DFT results

Crystal  Method  Activation entropy at 298 K and 1 bar (from separated reactants, singlet path) [J/(mol K)]  Zero-point contribution to the activation enthalpy (from separated reactants, singlet path) [kJ/mol]
the gas-phase ligand exchange MoO2Cl2 + GeH4 → MoH(O)2Cl + GeH3Cl  ωB97X-D3(BJ)  -140.1  5.5